Simulation summary

A Ga atom (with a share of the trapped electrons; neighbours O at 1.91, 1.91 and 1.92 Å; nearest metal Zn at 2.44 Å; 2.84 Å from the defect) at interstitial H (charge -1; as a hydroxyl; nearest metals Zn at 2.3 Å, Ga at 2.5 Å, In at 2.5 Å, Zn at 2.7 Å and Ga at 2.8 Å) in amorphous mixed oxide of indium, gallium and zinc in the atomic proportions 4:1:1 was studied in LAK ΔSCF on r²SCAN geometries (remark: not checked against measurements; a learned potential made the glass; it may ionize in a larger cell; metals trap two of the electrons, and in HSE06 such forms are almost never as stable as charge +1; without the cell's charged background, about 0.2 eV higher per unit of positive charge), where its Ga 2p binding energy relative to the average for gallium in the defect-free film equals -0.83 eV.
Within HSE06 ΔSCF on r²SCAN geometries, a Ga atom (with a share of the trapped electrons; neighbours O at 1.88, 1.93 and 1.94 Å; nearest metal Zn at 2.46 Å; 3.49 Å from the defect) at interstitial H (charge -1; as a hydroxyl; nearest metals In at 2.3 Å, In at 2.5 Å, Zn at 2.5 Å, In at 2.6 Å and In at 2.8 Å) in amorphous mixed oxide of indium, gallium and zinc in the atomic proportions 4:2:3 (remark: not checked against measurements; a learned potential made the glass; metals trap two of the electrons, and in HSE06 such forms are almost never as stable as charge +1; without the cell's charged background, about 0.2 eV higher per unit of positive charge) is found to have a Ga 2p binding energy relative to the average for gallium in the defect-free film of -0.48 eV.
A Ga atom (neighbours O at 1.85, 1.87, 1.89 and 1.95 Å; nearest metal Zn at 3.12 Å; 3.78 Å from the defect) at an O vacancy (charge +2; the missing O was bonded to 3 In and 1 Ga; nearest metals In at 2.2 Å, Ga at 2.2 Å, In at 2.4 Å, In at 2.9 Å and Zn at 3.5 Å) in glassy InGaZnO₄ was studied in LAK ΔSCF on r²SCAN geometries (remark: not checked against measurements; a learned potential made the glass; without the cell's charged background, about 0.2 eV higher per unit of positive charge), where its Ga 2p binding energy relative to the average for gallium in the defect-free film equals 0.90 eV.
A Ga atom (with a share of the trapped electrons; neighbours O at 1.85, 1.87 and 1.95 Å; nearest metal In at 2.56 Å; 1.63 Å from the defect) at an O vacancy (charge 0; the missing O was bonded to 1 In, 2 Ga and 1 Zn; nearest metals Ga at 1.6 Å, In at 1.7 Å, Ga at 2.1 Å, Zn at 2.5 Å and Zn at 3.6 Å) in amorphous mixed oxide of indium, gallium and zinc in the atomic proportions 1:2:1 was studied in r²SCAN ΔSCF (remark: not checked against measurements; a learned potential made the glass), where its Ga 2p binding energy relative to the average for gallium in the defect-free film equals -0.71 eV.
Within HSE06 ΔSCF on r²SCAN geometries, a Ga atom (neighbours O at 1.80, 1.83 and 1.90 Å; H at 1.72 Å; nearest metal Ga at 3.16 Å; 1.72 Å from the defect) at an O vacancy holding one H (charge +1; as H on metal; the missing O was bonded to 2 Ga and 1 Zn; nearest metals Ga at 1.9 Å, Zn at 1.9 Å, Ga at 2.4 Å, Ga at 3.7 Å and Zn at 3.9 Å) in amorphous In-Ga-Zn oxide (In:Ga:Zn = 1:3:2) (remark: not checked against measurements; a learned potential made the glass; without the cell's charged background, about 0.2 eV higher per unit of positive charge) is found to have a Ga 2p binding energy relative to the average for gallium in the defect-free film of 0.18 eV.
Within HSE06 ΔSCF on r²SCAN geometries, a Ga atom (neighbours O at 1.86, 1.89 and 1.89 Å; H at 1.53 Å; nearest metal In at 3.00 Å; 1.53 Å from the defect) at an O vacancy holding two H (charge 0; as two H on metals; the missing O was bonded to 1 In and 2 Ga; nearest metals Ga at 1.8 Å, In at 2.2 Å, Ga at 2.5 Å, Ga at 2.9 Å and Ga at 3.5 Å) in a-InGaO (In:Ga = 3:1) (remark: not checked against measurements; a learned potential made the glass) is found to have a Ga 2p binding energy relative to the average for gallium in the defect-free film of -0.78 eV.
Within LAK ΔSCF on r²SCAN geometries, a Ga atom (neighbours O at 1.85, 1.86, 1.86 and 1.86 Å; nearest metal Zn at 2.99 Å; 2.24 Å from the defect) at an O vacancy (charge +2; the missing O was bonded to 1 In, 2 Ga and 1 Zn; nearest metals Ga at 1.9 Å, Ga at 2.2 Å, Zn at 2.3 Å, In at 2.7 Å and Ga at 3.0 Å) in amorphous mixed oxide of indium, gallium and zinc in the atomic proportions 2:3:1 (remark: not checked against measurements; a learned potential made the glass; without the cell's charged background, about 0.2 eV higher per unit of positive charge) is found to have a Ga 2p binding energy relative to the average for gallium in the defect-free film of 0.67 eV.
P replacing O in β-gallia (space group C2/m, #12) (charge +1, on the O site with 3 Ga at 1.84 to 1.94 Å, atom: Ga with 5 O at 1.87 to 2.38 Å and 1 P at 2.24 Å, 2.2 Å from the defect) was studied in HSE06 ΔSCF on r²SCAN geometries (remark: such values missed their lab check, which had only other elements), where its Ga 2p BE shift referenced to the same crystallographic site in the pristine host equals 0.25 eV and its Ga 2p core-level binding energy shift relative to the average over Ga sites in the perfect crystal equals 0.20 eV.
A Ga atom (neighbours O at 1.86, 1.90, 1.97 and 2.03 Å; H at 1.67 Å; nearest metal Zn at 2.94 Å; 1.67 Å from the defect) at an O vacancy holding two H (charge +2; as one H on metal and a hydroxyl; the missing O was bonded to 3 In and 1 Ga; nearest metals Ga at 1.7 Å, In at 2.3 Å, In at 2.6 Å, In at 2.9 Å and In at 3.3 Å) in amorphous mixed oxide of indium, gallium and zinc in the atomic proportions 3:1:1 was studied in r²SCAN ΔSCF (remark: not checked against measurements; a learned potential made the glass; without the cell's charged background, about 0.2 eV higher per unit of positive charge), where its Ga 2p binding energy relative to the average for gallium in the defect-free film equals 0.15 eV.
Within r²SCAN ΔSCF on HSE06 geometries, a Ga atom (bonded to 4 N at 1.94 to 1.97 Å; 3.4 Å from the defect's centre; 3.9 Å into the GaN from the interface at the N face (000-1) of GaN) at interstitial H (charge +1; 5.2 Å into the GaN from the interface at the N face (000-1) of GaN) in a stack of GaN/SiO₂ heterostructure formed on the polar surfaces of GaN (remark: atoms' shifts narrowly missed their lab check; one small model of the interface) is found to have a Ga 2p core-level shift relative to the same atom in the defect-free structure of 0.30 eV.
A Ga atom (bonded to 1 H at 1.53 Å and 3 N at 1.95 to 1.98 Å; 0.9 Å into the GaN from the interface at the Ga face (0001) of GaN) in a stack of Al₂SiO₅-covered GaN(0001) was studied in r²SCAN ΔSCF on HSE06 geometries (remark: atoms' shifts narrowly missed their lab check; one small model of the interface), where its Ga 2p binding energy shift relative to the average inside the GaN layer equals -0.20 eV.
As on N's site next to interstitial Ga in wurtzite GaN (space group P63mc) (charge +3, atom: Ga with 3 N at 1.96 to 1.98 Å, 6 Ga at 2.45 to 2.62 Å and 1 As at 2.46 Å, part of the defect) was studied in r²SCAN ΔSCF (remark: such values missed their lab check, which had only other elements), where its ΔE_B(Ga 2p) relative to the perfect crystal equals 2.57 eV, its initial-state Ga 2p binding-energy shift with respect to the pristine crystal equals 3.00 eV and its final-state relaxation contribution to the Ga 2p BE shift from the perfect-lattice value equals -0.43 eV.
Within HSE06 ΔSCF on r²SCAN geometries, a Ga atom (with a share of the trapped electrons; neighbours O at 1.84, 1.84 and 1.94 Å; nearest metal In at 2.70 Å; 3.44 Å from the defect) at interstitial H (charge -1; as a hydroxyl; nearest metals In at 2.6 Å, In at 2.8 Å, Ga at 2.9 Å, Ga at 3.0 Å and Ga at 3.4 Å) in amorphous In-Ga oxide (In:Ga = 1:2) (remark: not checked against measurements; a learned potential made the glass; metals trap two of the electrons, and in HSE06 such forms are almost never as stable as charge +1; without the cell's charged background, about 0.2 eV higher per unit of positive charge) is found to have a Ga 2p binding energy relative to the average for gallium in the defect-free film of -0.41 eV.
Within HSE06 ΔSCF on r²SCAN geometries, a Ga atom (neighbours O at 1.85, 1.90, 1.95 and 2.02 Å; H at 1.68 Å; nearest metal In at 3.11 Å; 1.68 Å from the defect) at an O vacancy holding one H (charge +1; as H on metal; the missing O was bonded to 1 In and 3 Ga; nearest metals Ga at 1.8 Å, In at 2.0 Å, Ga at 2.5 Å, Ga at 2.7 Å and Ga at 3.0 Å) in a-InGaO (In:Ga = 1:1) (remark: not checked against measurements; a learned potential made the glass; without the cell's charged background, about 0.2 eV higher per unit of positive charge) is found to have a Ga 2p binding energy relative to the average for gallium in the defect-free film of 0.19 eV.
A Ga atom (neighbours O at 1.75, 1.78 and 1.82 Å; nearest metal Ga at 3.01 Å; 2.43 Å from the defect) at an O vacancy (charge +2; the missing O was bonded to 2 Ga and 2 Zn; nearest metals Ga at 2.2 Å, Ga at 2.4 Å, Zn at 2.5 Å, Zn at 2.7 Å and Ga at 3.0 Å) in a-GaZnO (Ga:Zn = 5:1) was studied in LAK ΔSCF on r²SCAN geometries (remark: not checked against measurements; a learned potential made the glass; includes a lasting rearrangement of the glass; without the cell's charged background, about 0.2 eV higher per unit of positive charge), where its Ga 2p binding energy relative to the average for gallium in the defect-free film equals 1.16 eV.
A Ga atom (neighbours O at 1.89, 1.90, 1.91 and 1.96 Å; H at 1.68 Å; nearest metal Zn at 3.04 Å; 1.68 Å from the defect) at interstitial H (charge -1; as H on metal; nearest metals Ga at 1.7 Å, In at 1.9 Å, Zn at 2.2 Å, Ga at 3.0 Å and In at 3.4 Å) in amorphous mixed oxide of indium, gallium and zinc in the atomic proportions 3:1:2 was studied in LAK ΔSCF on r²SCAN geometries (remark: not checked against measurements; a learned potential made the glass; the structure isn't a minimum in HSE06; usually not the lowest form at this charge; without the cell's charged background, about 0.2 eV higher per unit of positive charge), where its Ga 2p binding energy relative to the average for gallium in the defect-free film equals 0.01 eV.